First-principles data

HISS run on hydrogen interstitial near the heterointerface of an amorphous Y2O3 film on amorphous SiO2, distance to interface 1 = 1.3 Å, in a-SiO2, CN(O) = 1 at q = +1, CN(Si) = 1 at q = -1 (remark: one site in one model; shallow levels aren't counted; includes a wider rearrangement of the stack) finished: stable defect charge at EF − EV = 0, with EV that of a-Y2O3 = 1 e, defect charge state with the Fermi level at the conduction band edge of amorphous Y2O3 = -1 e